r²SCAN predicts that TaFeSi (Pnma) has a formation energy of -0.53 eV atom⁻¹.

HSE06+D3 predicts that SnIr₂O₇ (C2/c) (remark: the magnetic order is undecided) has a magnetic moment per atom of 0.00 μB/atom.

HSE gives CsYSn₄S₁₀ (P1̄) a calculated band gap of 2.50 eV.

r²SCAN+rVV10 predicts that GaHfSbO₆ (P2₁2₁2) has a mean atomic volume of 11.0 Å³/atom.

r²SCAN predicts that Sr₂MgAlN₃ (P1) has a magnetic moment per atom of 0.00 μB/atom.

GW (G0W0 from HSE06) predicts that Cs₂HgSn (Cmcm) (start: HSE06) has a calculated band gap of 0.96 eV.

r²SCAN+rVV10 predicts that Y₂CoSe₂F₄ (R3m) has a magnetic moment per atom of 0.00 μB/atom.

r²SCAN gives Cs₄NaPbNS₃ (P1̄) a mean atomic volume of 35.8 Å³/atom.

r²SCAN gives Eu₂Y₂Se₅ (Pbam) a ρ of 5.75 g/cm³, an energy relative to the most stable decomposition products of 24 meV atom⁻¹, an E_coh of 5.05 eV atom⁻¹ and an electronic DOS g(EF) of 0.27 per eV per atom.

r²SCAN predicts that HfNbC (Pmn2₁) has a magnetic moment per atom of 0.00 μB/atom.

r²SCAN+rVV10 gives SiTeSe (P4₂/nmc) a mean atomic volume of 29.3 Å³/atom.

r²SCAN+U predicts that CuNiCoFeO₄ (P2₁/m) has a formation energy of -1.24 eV atom⁻¹.